Simulation summary

near-interfacial V_O in an amorphous HfO₂/InGa₃Zn₂O₈ bilayer, both layers amorphous, 4.1 Å into the amorphous InGa3Zn2O8 from interface 1, at a site bonded to 1 Ga + 2 In | HSE06 (remark: one site in one model; a metastable level; the glass itself may hold the carrier; this method missed its lab check; includes rebonding) | vertical trap level E_T − E_V(a-InGa₃Zn₂O₈) for charge +1 → 0: 3.61 eV | reorganisation energy released in charge state 0 after vertical charge transition from +1: 0.86 eV | vertical trap level E_T − E_V(a-InGa₃Zn₂O₈) for charge 0 → +1: 1.19 eV | reorganisation energy released in charge state +1 after vertical charge transition from 0: 1.55 eV | offset ΔQ of the potential energy minima in the configuration coordinate diagram, +1/0: 12.1 amu^½ Å
isolated neutral In–Sn atom pair, lowest electronic state found, relative to the separate atoms | scalar-relativistic PBE0 (remark: not checked against measurements) | interatomic potential at 1.4 Å: 48.73 eV | interatomic potential at 1.5 Å: 31.75 eV | interatomic potential at 1.6 Å: 20.68 eV | interatomic potential at 1.8 Å: 8.433 eV | interatomic potential at 2 Å: 2.874 eV | interatomic potential at 2.2 Å: 0.157 eV
amorphous Y₂Si₂O₇ network, reaction Y-O + HF → Y-F + H-O of one molecule with one Y-O bond, at one 2.19 Å bond picked as typical, with the attacked Y bonded to 7 O, and the leaving O to 1 Si and 2 Y at angles of 97° and 123° to the bond, in the product | r2SCAN+rVV10 (remark: a learned potential made the glass; other bonds change too; the molecule falls apart with no barrier; the attacked bond doesn't fully break) | Bader effective charge of the Y being attacked: 2.28 e | net Bader charge on the departing O: -1.42 e | Bader charge on the F atom of the molecule: -0.80 e | net atomic charge of the transferred H from Bader analysis: 0.64 e
α-quartz GeO₂, O vacancy defect (VO), charge +1, spin 1/2, about C1 symmetry, nucleus: O with 2 Ge at 1.74 Å, 4.43 Å from the atom with the most spin | r2SCAN on HSE06 geometries (remark: this charge is never the stable one) | ¹⁷O quadrupole coupling constant: -7.45 MHz | ∫(ρ↑ − ρ↓) dV over the atom's Voronoi cell: 0.007 electrons
gaseous IMe⁺, doublet, cation of: 1,3-dimethylimidazol-2-ylidene | ωB97X-D3(BJ) | shortest distance between bonded carbon and hydrogen atoms: 1.088 Å | greatest internuclear distance among the carbon–hydrogen bonds: 1.098 Å | shortest distance between bonded nitrogen and carbon atoms: 1.319 Å | greatest internuclear distance among the nitrogen–carbon bonds: 1.469 Å | r(C–C): 1.362 Å
Ni₅Al₃ [Cmmm], Al-on-Ni antisite defect (AlNi), site of multiplicity 4 and symmetry 2mm, with the a axis shorter than b | r2SCAN | ΔV_rel, 128-site supercell: 6.1 Å3
δ-Ni₂Si(100) slab with one atom of its terminating Ni plane replaced by Ge, axes b < a < c | BEEF-vdW on rescaled rev-vdW-DF2 geometries (remark: the same calculation in rev-vdW-DF2 missed its lab check on pure metals; the clean slab may be magnetic) | reaction energy for substituting Ge for Ni, consuming solid Ge and forming ferromagnetic solid Ni: -0.27 eV
beta-Si₃N₄, interstitial Au atom (Auᵢ) | HSE06 (remark: a lower state may be missing; spin-orbit coupling matters here, and is left out; less sure for a partly filled d or f shell; a charge may not be stable; the host's gap may be too narrow; this method missed its lab check) | trap level E_t − E_v (+/0): 3.30 eV | donor ionization energy (+/0): 2.47 eV | acceptor ionization energy (0/−): 3.44 eV | trap depth E_c − E_t (0/−): 2.32 eV
Ru(0001), with a full layer of H in fcc hollows, O atom (bonded to Ru, and to Ru of the surface; one of 2 alike) of intact adsorbed RuO4, coverage 0.99 per nm² | r2SCAN+rVV10 (remark: at best metastable, as a reacted form is lower) | bonded O–Ru distance: 1.78 Å | oxygen–ruthenium bond distance to the surface: 2.18 Å | height along the surface normal, measured from the adsorbate-free slab's topmost heavy atom: 2.3 Å
freestanding (010)-oriented HfO₂ thin film 8 cation layers thick, cut from the ferroelectric orthorhombic Pca2_1 phase, polar axis c, bare | r2SCAN+rVV10 (remark: not checked against measurements) | mean cation Bader charge Q_B in cation layer 1 from the surface, averaged over the upper and lower faces: 2.57 e | mean cation Bader charge Q_B in cation layer 2 from the surface, averaged over the upper and lower faces: 2.65 e | mean cation Bader charge Q_B in cation layer 3 from the surface, averaged over the upper and lower faces: 2.66 e | mean cation Bader charge Q_B in cation layer 4 from the surface, averaged over the upper and lower faces: 2.66 e
clean TiN(100), reaction [C4H9O3P]H* + Hf(NMe2)4 → [C4H9O3P]Hf(NMe2)3* + HNMe2 (Hf(NMe2)4 = tetrakis(dimethylamido)hafnium) at a full inhibitor layer of butylphosphonic acid (bound by BuPO3H2 → PC4H10O3* + ½ H2; 5.6 per nm²), 1.78 nm² cell, gas at 10 Pa | transition-state theory on rev-vdW-DF2//r2SCAN+rVV10 (remark: not checked against measurements; from a constrained structure, not a true saddle; its electronic state is in doubt; with estimated vibrations) | Arrhenius activation energy for reaction from the adsorbed state (250 °C): 6.89 eV | log k (base 10, k in s⁻¹) for the surface reaction from the adsorbed state at 250 °C: -58.6
ordered Na₀.₅Li₂.₅Sn₂ [R3m], r2SCAN structure | HSE06 | specific Sharvin conductance, (0001) plane: 0.182 ×10¹⁵ S/m² | specific Sharvin conductance, (101̄0) plane: 0.205 ×10¹⁵ S/m² | specific Sharvin conductance, (112̄0) plane: 0.208 ×10¹⁵ S/m² | specific Sharvin conductance, (101̄1) plane: 0.203 ×10¹⁵ S/m²